Y₃AgGa₂ [#123] / r²SCAN / electrons per atom (filled shells, Ga 4p) 2.3 / band centre from the Fermi level (filled shells, Ga 4p) -2.00 eV
Sr6Bi3Sb [P21/c] / r²SCAN+rVV10 / electrons per atom (filled shells, Bi 6s) 1.8 / band centre from the valence band top (filled shells, Bi 6s) -9.49 eV / electrons per atom (filled shells, Bi 6p) 4.9 / band centre from the valence band top (filled shells, Bi 6p) -0.87 eV / electrons per atom (filled shells, Sb 5s) 1.8 / band centre from the valence band top (filled shells, Sb 5s) -8.04 eV
C₁₅H₉BrCl₂O [#4] / r²SCAN+rVV10 / electrons per atom (filled shells, C 2p) 2.7 / band centre from the valence band top (filled shells, C 2p) -4.85 eV / electrons per atom (filled shells, H 1s) 0.7 / band centre from the valence band top (filled shells, H 1s) -5.83 eV / electrons per atom (filled shells, O 2p) 4.6 / band centre from the valence band top (filled shells, O 2p) -3.18 eV
Bi2ZnO5 [Pbca] / r²SCAN / electrons per atom (filled shells, Bi 6s) 1.4 / band centre from the valence band top (filled shells, Bi 6s) -8.75 eV / electrons per atom (filled shells, Bi 6p) 1.2 / band centre from the valence band top (filled shells, Bi 6p) -3.90 eV / electrons per atom (filled shells, Zn 3d) 9.9 / band centre from the valence band top (filled shells, Zn 3d) -4.55 eV
Ti₂Br₃Cl₃ [#6] / r²SCAN+U+rVV10 / electrons per atom (filled shells, Ti 3d) 2.5 / band centre from the valence band top (filled shells, Ti 3d) -2.59 eV / electrons per atom (filled shells, Br 4p) 5.3 / band centre from the valence band top (filled shells, Br 4p) -2.63 eV / electrons per atom (filled shells, Cl 3p) 5.4 / band centre from the valence band top (filled shells, Cl 3p) -3.43 eV
RbZn₄(BO₃)₃ [#13] / r²SCAN / electrons per atom (filled shells, O 2p) 5.2 / band centre from the valence band top (filled shells, O 2p) -3.30 eV
IrSiS [#4] / r²SCAN / electrons per atom (filled shells, Ir 5d) 7.9 / band centre from the valence band top (filled shells, Ir 5d) -3.14 eV / electrons per atom (filled shells, Si 3p) 2.5 / band centre from the valence band top (filled shells, Si 3p) -3.59 eV / electrons per atom (filled shells, S 3p) 4.4 / band centre from the valence band top (filled shells, S 3p) -4.65 eV
V₅Ge₃ [#140] / r²SCAN / electrons per atom (filled shells, V 3d) 4.0 / band centre from the Fermi level (filled shells, V 3d) -1.81 eV / electrons per atom (filled shells, Ge 4s) 1.3 / band centre from the Fermi level (filled shells, Ge 4s) -9.64 eV / electrons per atom (filled shells, Ge 4p) 3.1 / band centre from the Fermi level (filled shells, Ge 4p) -3.83 eV